When the transition state for diffusion of F into the ferromagnetic Co(0001) surface (2.1 F atoms/nm², between its most stable site on the surface and that up to 2.15 Å deep) is calculated with rev-vdW-DF2 (remark: the saddle leads back to the surface on both sides, so it isn't this hop's and may be wrong), the change in the slab's magnetic moment is 0.5 μB.